Relaxed structures from a DFT study of Sn on Si's site at the C core of the Lomer edge dislocation in SiC (F-43m)

They can include metastable forms and reference structures, such as a clean host or a free molecule. Learned potentials proposed many of the starting structures, and made any amorphous part.

The defect in the dipole's cell (C280Si279Sn, charge +2, net moment 0.2 μB), relaxed in r2SCAN:
560
Lattice="15.3561 -15.482 -1.5404 15.3562 15.482 1.5401 0 0 12.3218" pbc="T T T"
Si 15.356 -13.818 0.001
C 16.994 -12.722 0.001
C 13.983 -12.636 0
Si 15.761 -9.391 0
Si 18.835 -9.442 0
Si 12.757 -9.303 0
Si 9.735 -9.201 0
C 20.436 -8.354 0
C 14.291 -8.255 0
C 17.322 -8.301 0
C 8.189 -8.195 0
C 11.277 -8.205 0
Si 6.646 -5.16 0
Si 9.727 -5.161 0
Si 12.737 -5.072 0
Si 15.733 -4.988 -0.001
Si 18.818 -4.952 -0.001
Si 21.962 -4.889 -0.001
Si 25.121 -4.889 0
C 8.187 -4.178 0
C 5.175 -4.059 0.001
C 11.199 -4.058 0
C 14.165 -3.904 -0.001
C 17.214 -3.858 -0.001
C 20.336 -3.795 -0.001
C 26.749 -3.798 0
C 23.539 -3.7 -0.001
Si 7.034 -1.043 0
Si 9.336 -1.041 0
Si 4.18 -0.678 0
Si 12.19 -0.675 0
Si 1.128 -0.584 0
Si 15.24 -0.582 -0.001
Si 18.339 -0.519 -0.001
Si 28.732 -0.515 0.002
Si 21.504 -0.385 -0.005
Si 25.523 -0.432 -0.033
C 15.07 -14.903 1.54
Si 17.138 -11.629 1.542
Si 14.1 -11.55 1.546
C 18.768 -10.56 1.541
C 15.682 -10.482 1.543
Si 8.187 -7.18 1.54
Si 11.278 -7.183 1.541
Si 14.296 -7.19 1.542
Si 17.33 -7.192 1.541
Si 20.436 -7.207 1.541
Si 23.543 -7.213 1.54
C 6.639 -6.176 1.54
C 9.736 -6.176 1.54
C 12.783 -6.116 1.54
C 15.793 -6.077 1.541
C 18.869 -6.075 1.54
C 21.988 -6.039 1.54
Si 8.186 -3.175 1.54
Si 5.247 -3.018 1.541
Si 11.124 -3.017 1.54
Si 14.037 -2.821 1.54
Si 17.09 -2.761 1.54
Si 20.242 -2.677 1.54
Si 26.838 -2.68 1.541
Si 23.529 -2.555 1.54
C 6.769 -2.05 1.54
C 9.604 -2.049 1.54
C 3.928 -1.758 1.541
C 12.442 -1.755 1.54
C 15.46 -1.667 1.54
C 18.551 -1.612 1.54
C 28.524 -1.611 1.541
C 21.754 -1.485 1.54
C 25.304 -1.495 1.541
Si 6.245 1.436 1.54
Si 10.131 1.438 1.54
Si 3.067 1.598 1.541
Si 13.317 1.599 1.54
Si 16.404 1.662 1.54
Si 19.416 1.753 1.54
Si 27.743 1.787 1.541
Sn 24.963 1.998 1.541
Si 22.232 2.105 1.54
C 8.191 2.406 1.54
C 4.79 2.654 1.541
C 11.591 2.653 1.54
C 14.757 2.755 1.54
C 17.805 2.828 1.54
C 20.679 3.045 1.54
C 26.599 3.183 1.541
C 23.468 3.377 1.54
Si 6.625 5.943 1.54
Si 9.753 5.943 1.54
Si 12.901 6.037 1.54
Si 15.979 6.084 1.54
Si 18.986 6.166 1.54
Si 21.997 6.282 1.54
C 8.188 7.108 1.54
C 11.299 7.126 1.541
C 14.416 7.174 1.541
C 17.45 7.217 1.541
C 20.456 7.278 1.54
Si 18.992 10.411 1.541
Si 12.913 10.526 1.541
Si 15.997 10.492 1.541
C 14.514 11.622 1.541
C 17.564 11.577 1.541
C 12.715 -10.341 1.558
Si 15.318 -13.819 3.081
C 16.97 -12.725 3.08
C 13.917 -12.649 3.08
Si 15.758 -9.391 3.084
Si 18.833 -9.443 3.081
Si 12.757 -9.298 3.092
Si 9.732 -9.197 3.083
C 20.434 -8.355 3.081
C 14.291 -8.252 3.088
C 17.32 -8.302 3.082
C 8.187 -8.191 3.082
C 11.276 -8.202 3.083
Si 6.646 -5.16 3.08
Si 9.726 -5.16 3.08
Si 12.737 -5.071 3.081
Si 15.733 -4.987 3.081
Si 18.818 -4.952 3.081
Si 21.962 -4.889 3.081
Si 25.121 -4.889 3.081
C 8.187 -4.177 3.08
C 5.174 -4.059 3.081
C 11.199 -4.058 3.08
C 14.165 -3.903 3.08
C 17.214 -3.858 3.081
C 20.336 -3.794 3.081
C 26.749 -3.798 3.081
C 23.539 -3.7 3.081
Si 7.034 -1.043 3.081
Si 9.336 -1.041 3.08
Si 4.179 -0.678 3.081
Si 12.19 -0.675 3.08
Si 1.128 -0.584 3.082
Si 15.24 -0.582 3.08
Si 18.339 -0.519 3.08
Si 28.732 -0.515 3.08
Si 21.504 -0.385 3.085
Si 25.523 -0.432 3.114
C 5.901 0.377 3.081
C 10.471 0.379 3.08
C 2.802 0.516 3.081
C 13.571 0.517 3.08
C 16.657 0.577 3.08
C 19.747 0.671 3.08
C 27.322 0.686 3.076
C 22.706 1.029 3.111
Si 8.189 3.577 3.081
Si 4.914 3.761 3.081
Si 11.464 3.76 3.081
Si 14.601 3.849 3.081
Si 17.649 3.918 3.08
Si 20.6 4.109 3.081
Si 26.525 4.151 3.102
Si 23.537 4.31 3.086
C 6.6 4.781 3.081
C 9.778 4.781 3.081
C 12.969 4.918 3.081
C 16.063 4.99 3.081
C 19.048 5.11 3.081
C 22.004 5.282 3.089
C 25.081 5.273 3.083
Si 11.296 8.273 3.081
Si 14.405 8.286 3.081
Si 17.439 8.287 3.081
Si 20.452 8.3 3.081
C 9.742 9.442 3.081
C 12.864 9.403 3.081
C 15.94 9.399 3.081
C 18.948 9.365 3.081
Si 14.635 12.723 3.081
Si 17.689 12.66 3.081
C 16.265 13.813 3.081
C 24.256 0.919 3.246
C 15.064 -14.905 4.621
Si 14.078 -11.562 4.622
Si 17.126 -11.632 4.621
C 18.761 -10.562 4.621
C 15.666 -10.489 4.621
C 12.68 -10.371 4.621
Si 8.186 -7.177 4.622
Si 11.276 -7.18 4.622
Si 14.295 -7.188 4.625
Si 17.328 -7.192 4.622
Si 20.435 -7.208 4.621
Si 23.543 -7.213 4.621
C 6.638 -6.174 4.622
C 9.735 -6.174 4.621
C 12.782 -6.115 4.622
C 15.792 -6.076 4.623
C 18.868 -6.075 4.622
C 21.987 -6.04 4.621
Si 8.186 -3.174 4.62
Si 5.247 -3.017 4.621
Si 11.124 -3.016 4.62
Si 14.038 -2.82 4.62
Si 17.092 -2.759 4.621
Si 20.247 -2.677 4.623
Si 26.846 -2.691 4.63
Si 23.539 -2.559 4.626
C 6.769 -2.05 4.621
C 9.604 -2.049 4.62
C 3.928 -1.758 4.622
C 12.443 -1.755 4.62
C 15.462 -1.667 4.62
C 18.555 -1.611 4.621
C 28.527 -1.612 4.621
C 21.763 -1.489 4.624
C 25.328 -1.521 4.644
Si 6.239 1.436 4.621
Si 10.132 1.438 4.621
Si 3.052 1.598 4.621
Si 13.319 1.599 4.62
Si 16.409 1.661 4.62
Si 19.427 1.756 4.621
Si 27.654 1.76 4.622
Si 22.237 2.104 4.631
C 8.189 2.407 4.621
C 4.782 2.654 4.621
C 11.592 2.653 4.621
C 14.76 2.755 4.621
C 17.812 2.828 4.62
C 26.382 3.048 4.616
C 20.69 3.051 4.623
C 23.538 3.324 4.621
Si 6.624 5.943 4.621
Si 9.752 5.943 4.621
Si 12.901 6.037 4.621
Si 15.979 6.084 4.621
Si 18.986 6.167 4.621
Si 21.994 6.288 4.625
C 8.188 7.108 4.621
C 11.299 7.125 4.621
C 14.416 7.174 4.621
C 17.45 7.218 4.621
C 20.454 7.281 4.623
Si 18.992 10.411 4.621
Si 12.913 10.526 4.621
Si 15.997 10.493 4.621
C 14.514 11.622 4.621
C 17.564 11.577 4.621
Si 24.825 2.095 4.657
Si 15.316 -13.82 6.162
C 13.914 -12.653 6.161
C 16.967 -12.726 6.161
Si 15.751 -9.396 6.161
Si 18.829 -9.444 6.161
Si 12.742 -9.314 6.161
Si 9.73 -9.199 6.161
C 20.432 -8.356 6.161
C 14.28 -8.262 6.161
C 17.315 -8.305 6.161
C 8.187 -8.192 6.161
C 11.272 -8.204 6.161
Si 6.646 -5.159 6.161
Si 9.726 -5.158 6.161
Si 12.737 -5.069 6.161
Si 15.735 -4.985 6.161
Si 18.819 -4.952 6.161
Si 21.963 -4.889 6.162
Si 25.123 -4.891 6.162
C 8.187 -4.176 6.161
C 5.174 -4.058 6.162
C 11.199 -4.056 6.161
C 14.165 -3.902 6.161
C 17.216 -3.856 6.161
C 20.338 -3.795 6.162
C 26.754 -3.806 6.166
C 23.542 -3.703 6.164
Si 7.034 -1.042 6.161
Si 9.337 -1.041 6.161
Si 4.178 -0.677 6.162
Si 12.191 -0.675 6.161
Si 1.126 -0.582 6.162
Si 15.244 -0.582 6.161
Si 18.351 -0.517 6.161
Si 28.734 -0.517 6.161
Si 21.539 -0.377 6.161
Si 25.547 -0.383 6.168
C 5.899 0.377 6.161
C 10.472 0.379 6.161
C 2.798 0.516 6.162
C 13.573 0.516 6.161
C 16.663 0.577 6.16
C 19.763 0.672 6.16
C 27.32 0.672 6.161
C 22.741 1.05 6.168
C 24.337 1.042 6.184
Si 8.187 3.577 6.161
Si 4.909 3.76 6.161
Si 11.464 3.76 6.161
Si 14.603 3.849 6.161
Si 17.651 3.917 6.161
Si 20.6 4.109 6.162
Si 26.482 4.109 6.161
Si 23.541 4.302 6.161
C 6.597 4.78 6.161
C 9.778 4.78 6.161
C 12.969 4.918 6.161
C 16.065 4.989 6.161
C 19.049 5.11 6.162
C 22.009 5.274 6.161
C 25.074 5.273 6.161
Si 11.296 8.273 6.161
Si 14.405 8.285 6.161
Si 17.439 8.287 6.161
Si 20.451 8.302 6.162
C 9.743 9.442 6.161
C 12.864 9.402 6.161
C 15.94 9.4 6.161
C 18.948 9.366 6.162
Si 14.637 12.722 6.161
Si 17.689 12.661 6.162
C 16.266 13.813 6.162
C 15.064 -14.905 7.703
Si 14.078 -11.562 7.701
Si 17.126 -11.632 7.702
C 18.761 -10.562 7.701
C 15.666 -10.489 7.701
C 12.68 -10.371 7.701
Si 8.186 -7.177 7.701
Si 11.276 -7.18 7.7
Si 14.295 -7.188 7.697
Si 17.328 -7.192 7.7
Si 20.435 -7.209 7.701
Si 23.543 -7.214 7.701
C 6.638 -6.175 7.701
C 9.735 -6.174 7.701
C 12.782 -6.115 7.7
C 15.793 -6.076 7.698
C 18.868 -6.076 7.7
C 21.987 -6.041 7.701
Si 8.186 -3.174 7.702
Si 5.247 -3.017 7.702
Si 11.124 -3.016 7.701
Si 14.039 -2.82 7.701
Si 17.095 -2.758 7.701
Si 20.251 -2.674 7.701
Si 26.84 -2.681 7.701
Si 23.542 -2.551 7.701
C 6.769 -2.05 7.702
C 9.604 -2.048 7.701
C 3.928 -1.757 7.702
C 12.444 -1.755 7.701
C 15.463 -1.667 7.701
C 18.559 -1.61 7.701
C 28.527 -1.612 7.702
C 21.769 -1.485 7.701
C 25.32 -1.493 7.701
Si 6.237 1.436 7.702
Si 10.132 1.438 7.701
Si 3.05 1.598 7.702
Si 13.32 1.599 7.701
Si 16.412 1.661 7.701
Si 19.433 1.756 7.701
Si 27.652 1.757 7.702
Si 22.249 2.102 7.701
Si 24.834 2.104 7.702
C 8.188 2.407 7.701
C 4.78 2.653 7.702
C 11.593 2.653 7.701
C 14.762 2.754 7.701
C 17.815 2.828 7.701
C 20.697 3.05 7.701
C 26.387 3.05 7.701
C 23.541 3.33 7.701
Si 6.622 5.942 7.701
Si 9.752 5.942 7.701
Si 12.901 6.036 7.701
Si 15.979 6.083 7.701
Si 18.986 6.167 7.701
Si 21.997 6.283 7.701
C 8.187 7.107 7.701
C 11.299 7.125 7.701
C 14.416 7.173 7.701
C 17.45 7.218 7.701
C 20.456 7.278 7.701
Si 18.991 10.412 7.702
Si 12.916 10.523 7.704
Si 15.998 10.492 7.702
C 14.515 11.621 7.702
C 17.564 11.578 7.702
Si 15.318 -13.819 9.243
C 16.97 -12.725 9.242
C 13.917 -12.649 9.243
Si 15.758 -9.391 9.239
Si 18.833 -9.443 9.241
Si 12.757 -9.298 9.231
Si 9.733 -9.197 9.24
C 20.434 -8.355 9.241
C 14.291 -8.252 9.234
C 17.32 -8.302 9.24
C 8.187 -8.191 9.24
C 11.276 -8.202 9.239
Si 6.646 -5.16 9.242
Si 9.726 -5.16 9.242
Si 12.737 -5.071 9.241
Si 15.734 -4.987 9.24
Si 18.819 -4.952 9.24
Si 21.963 -4.889 9.24
Si 25.124 -4.891 9.24
C 8.187 -4.177 9.242
C 5.175 -4.059 9.242
C 11.199 -4.058 9.241
C 14.165 -3.903 9.241
C 17.216 -3.858 9.24
C 20.337 -3.795 9.239
C 26.754 -3.806 9.237
C 23.542 -3.703 9.239
Si 7.034 -1.042 9.242
Si 9.337 -1.041 9.242
Si 4.178 -0.677 9.242
Si 12.191 -0.675 9.241
Si 1.126 -0.582 9.242
Si 15.244 -0.582 9.241
Si 18.35 -0.517 9.241
Si 28.734 -0.517 9.242
Si 21.539 -0.377 9.24
Si 25.547 -0.383 9.235
C 5.899 0.377 9.242
C 10.473 0.379 9.242
C 2.798 0.516 9.242
C 13.573 0.517 9.241
C 16.663 0.577 9.241
C 19.763 0.672 9.242
C 27.32 0.672 9.242
C 22.741 1.05 9.234
C 24.337 1.042 9.219
Si 8.187 3.577 9.242
Si 4.909 3.76 9.242
Si 11.464 3.76 9.241
Si 14.603 3.849 9.241
Si 17.651 3.917 9.241
Si 20.6 4.109 9.239
Si 26.482 4.109 9.242
Si 23.541 4.302 9.242
C 6.597 4.78 9.242
C 9.778 4.78 9.242
C 12.97 4.918 9.241
C 16.065 4.99 9.241
C 19.049 5.11 9.241
C 22.009 5.274 9.241
C 25.074 5.273 9.242
Si 11.297 8.271 9.242
Si 14.406 8.284 9.242
Si 17.439 8.287 9.242
Si 20.452 8.302 9.24
C 9.743 9.439 9.242
C 12.867 9.398 9.242
C 15.941 9.399 9.242
C 18.948 9.366 9.241
Si 14.636 12.722 9.242
Si 17.689 12.661 9.242
C 16.265 13.814 9.242
Si 24.825 2.095 10.746
C 15.07 -14.903 10.784
Si 17.138 -11.629 10.781
Si 14.1 -11.55 10.777
C 18.768 -10.56 10.781
C 15.682 -10.482 10.779
C 12.715 -10.341 10.764
Si 8.187 -7.18 10.782
Si 11.278 -7.183 10.781
Si 14.297 -7.19 10.779
Si 17.33 -7.192 10.781
Si 20.436 -7.208 10.781
Si 23.544 -7.213 10.781
C 6.639 -6.176 10.782
C 9.736 -6.176 10.782
C 12.783 -6.116 10.781
C 15.793 -6.077 10.78
C 18.869 -6.075 10.781
C 21.988 -6.04 10.781
Si 8.186 -3.175 10.782
Si 5.247 -3.018 10.782
Si 11.124 -3.017 10.781
Si 14.038 -2.821 10.781
Si 17.092 -2.76 10.78
Si 20.247 -2.677 10.779
Si 26.846 -2.691 10.773
Si 23.539 -2.559 10.777
C 6.769 -2.05 10.782
C 9.604 -2.049 10.781
C 3.929 -1.758 10.782
C 12.443 -1.755 10.781
C 15.462 -1.667 10.781
C 18.555 -1.612 10.781
C 28.527 -1.612 10.783
C 21.763 -1.489 10.778
C 25.328 -1.522 10.758
Si 6.239 1.436 10.782
Si 10.132 1.438 10.782
Si 3.052 1.598 10.782
Si 13.319 1.599 10.781
Si 16.409 1.662 10.781
Si 19.427 1.756 10.781
Si 27.654 1.76 10.782
Si 22.237 2.104 10.77
C 8.189 2.407 10.782
C 4.782 2.654 10.782
C 11.592 2.653 10.782
C 14.76 2.755 10.782
C 17.812 2.828 10.781
C 26.382 3.048 10.787
C 20.69 3.051 10.779
C 23.538 3.324 10.782
Si 6.624 5.942 10.782
Si 9.752 5.942 10.782
Si 12.901 6.036 10.782
Si 15.979 6.083 10.782
Si 18.986 6.167 10.781
Si 21.994 6.288 10.778
C 8.188 7.107 10.782
C 11.299 7.125 10.782
C 14.416 7.173 10.782
C 17.45 7.217 10.782
C 20.454 7.281 10.779
Si 18.992 10.411 10.782
Si 12.916 10.522 10.78
Si 15.998 10.492 10.782
C 14.515 11.621 10.782
C 17.564 11.577 10.782
C 24.256 0.918 12.157
C 5.901 0.377 12.322
C 10.472 0.379 12.322
C 2.802 0.516 12.323
C 13.571 0.517 12.322
C 16.657 0.577 12.321
C 19.747 0.671 12.322
C 27.322 0.686 12.327
C 22.706 1.029 12.291
Si 8.189 3.577 12.322
Si 4.914 3.761 12.322
Si 11.464 3.76 12.322
Si 14.602 3.849 12.322
Si 17.649 3.918 12.322
Si 20.6 4.109 12.32
Si 26.525 4.151 12.301
Si 23.537 4.31 12.317
C 6.6 4.781 12.322
C 9.778 4.781 12.322
C 12.969 4.918 12.322
C 16.063 4.99 12.322
C 19.048 5.11 12.322
C 22.004 5.282 12.313
C 25.081 5.273 12.32
Si 11.297 8.273 12.322
Si 14.405 8.285 12.322
Si 17.439 8.287 12.322
Si 20.452 8.3 12.322
C 9.743 9.442 12.322
C 12.865 9.402 12.322
C 15.94 9.399 12.323
C 18.948 9.365 12.322
Si 14.637 12.722 12.323
Si 17.69 12.66 12.322
C 16.266 13.813 12.322
